We ran r2SCAN on the magnesium cadmium tungsten oxide MgCd2WO6 (R3, #146) (pressurized to 5 GPa) and found that its volume is 11.2 Å³/atom.
When the tantalum vanadium carbide TaV2C2 (R-3m, #166) is calculated with AM05, the density of states within about 0.2 eV of the Fermi level is 0.524 states/eV per atom.
When GaLiSSe (I2_12_12_1, #24) (-3% biaxial strain parallel to (010)) is calculated with r2SCAN, the volume is 20.9 Å³/atom.
When VMnFeSn intermetallic (F-43m, #216) is calculated with optPBE-vdW, the density of states within about 0.2 eV of the Fermi level is 0.216 states/eV per atom, the mean Fermi velocity is 2.037 10⁵ m/s, the shear modulus (Hill average) is 93.24 GPa, the Young's modulus (Hill average) is 241.7 GPa, the elastic constant C11 is 325.7 GPa and the elastic constant C12 is 133.7 GPa.
We ran PBEsol on C6CrSi2W3 (P3m1, #156) and found that its density of states within about 0.4 eV of the Fermi level is 0.493 states/eV per atom, its spin polarisation near the Fermi level is 6.49 %, its shear modulus (Hill average) is 62.35 GPa, its Young's modulus (Hill average) is 170.6 GPa, its elastic constant C11 is 324.6 GPa and its elastic constant C12 is 109.9 GPa.
When Mg9InAl2 intermetallic (P4/mmm, #123) is calculated with SG4, the density of states within about 0.4 eV of the Fermi level is 0.416 states/eV per atom.
When BaCu2NSi2 (I4/mmm, #139) is calculated with PBEsol, the formation energy is -0.55 eV/atom.
When hexagonal close-packed zinc (unrelaxed symmetry: Cmcm) is calculated with r2SCAN, the density of states within about 0.2 eV of the Fermi level is 0.173 states/eV per atom, the mean Fermi velocity is 15.17 10⁵ m/s, the Drude plasma energy (mean over directions) is 9.296 eV, the Drude plasma energy (in the basal plane) is 8.611 eV, the Drude plasma energy (along c) is 10.53 eV and the resistivity times mean free path, ρλ (mean over directions) is 9.233 10⁻¹⁶ Ω m². Experimentally, it has a plasma energy of 10 eV and a plasma energy of 10.01 eV.
We ran PET-OMat-S (machine-learned potential) on CsCl-type cobalt monosilicide (Pm-3m, #221) and found that its volume is 10.8 Å³/atom.
When ordered Mg0.5Zn1.5Cu (P6/mmm, #191) is calculated with r2SCAN, the volume is 14.7 Å³/atom.
We ran HISS on Al2As3In5P4 (R3m, #160) and found that its calculated smallest direct gap is 1.784 eV.
When post-perovskite magnesium metagermanate (Cmcm, #63) is calculated with WC (remark: doubtful: it includes the strain energy of another functional's geometry), the formation energy is -2.08 eV/atom. As measured, MgGeO3 (phase not stated) has a formation enthalpy of -1208.3 kJ/mol (298 K).
We ran r2SCAN on ordered In0.6Al0.4P0.8Sb0.2 (Imm2, #44) (uniaxial strain ∥ [100]: +0.8%) and found that its calculated band gap is 0.96 eV.
We ran r2SCAN on H2NNa (Pmmn, #59) and found that its calculated band gap is 2.63 eV.
We ran PBEsol on Cl2INNi3 (Pm, #6) and found that its density of states within about 0.2 eV of the Fermi level is 0.505 states/eV per atom, its spin polarisation near the Fermi level is -11.02 % and its largest spin moment on one atom is 0.566 μB.
When BCuSSe (I2_12_12_1, #24) is calculated with r2SCAN (remark: doubtful: two programs disagree under PBEsol), the electron effective mass is 0.42 m_e.
When ordered Mg0.4Zn0.6S0.8Te0.2 (R3m, #160) (+1.5% biaxial strain parallel to (0001)) is calculated with SevenNet-0 (machine-learned potential), the lowest optical phonon at the zone centre (negative if imaginary) is 19.96 cm⁻¹.
When L21 AlCo2Fe (uniaxial strain ∥ [111]: -0.75%) is calculated with optB88-vdW, the volume is 11.4 Å³/atom.
We ran HSE12s on BaPt4Au intermetallic (P-6m2, #187) and found that its volume is 19.7 Å³/atom.
We ran HSE06 on Mo6SnPt intermetallic (Pm-3, #200) and found that its calculated band gap is 0.00 eV.
We ran HSE03 on tantalum monoboride (TaB) (Cmcm, #63) ([100]–[010] shear strain: +3%) and found that its density of states within about 0.2 eV of the Fermi level is 0.193 states/eV per atom, its mean Fermi velocity is 7.075 10⁵ m/s, its energy relative to the unstrained cell is 7.992 meV/atom and its shear stress is 7.644 GPa.
We ran r2SCAN on RbCdYBr5Cl (P1) and found that its calculated band gap is 3.98 eV.
We ran PBEsol+DMFT on the cobalt tin chloride CoSnCl6 (R-3, #148) and found that its calculated band gap is 1.76 eV.
When gallium antimonide (GaSb) (+2% biaxial strain parallel to (001)) is calculated with optB86b-vdW, the volume is 29.9 Å³/atom.